Computed values

r2SCAN+rVV10 gives the reaction Ge-H* + SiH2Cl2 → Ge-SiH2Cl* + HCl (ligand exchange on a hydrogen-ended surface) on Ge(100)-(2×1), with one H on each dimer atom (1.28 nm² cell) a R(H-Cl) in the transition-state geometry, new bond of 1.86 Å, a R(Si-Ge) in the transition-state geometry, new bond of 2.74 Å, a TS bond length of the Ge–H bond that is cleaved of 1.81 Å, a TS bond length of the Si–Cl bond that is cleaved of 2.76 Å and a lower-bound estimate of the transition structure's imaginary frequency of 555 1/cm. r2SCAN+rVV10 gives the reaction PH3(g) + Cl* → PH2* + HCl(g) (exchange with a surface group; the molecule's H atom bonds to the surface group's Cl atom, and the rest of the molecule stays on the surface) at a surface Ga atom on otherwise clean GaAs(111)A-(2×2) (a neighbouring As bears H, 1.66 nm² cell) (remark: the saddle may be that of another motion) a R(H-Cl) in the transition-state geometry, new bond of 1.31 Å, a TS bond length of the P–H bond that is cleaved of 2.94 Å, a TS bond length of the Ga–Cl bond that is cleaved of 2.75 Å and a lower-bound estimate of the transition structure's imaginary frequency of 192 1/cm.